{"compound": "in-layer C interstitial defect in free-standing ML 2H-WSe₂", "method": "HSE06 hybrid DFT", "remark": "the same atoms are lower as another defect; not checked against measurements", "binding energy of the free neutral atom to the sheet (positive if bound) [eV]": 3.87}